DFT results

r2SCAN gives orthorhombic LiBiHfS₄ (Imma) an elastic constant (C11) of 98.7 GPa, an elastic constant (C12) of 23.3 GPa, an elastic constant (C13) of 31.2 GPa, an elastic constant (C22) of 66.8 GPa, an elastic constant (C23) of 39.6 GPa and an elastic constant (C33) of 79.6 GPa.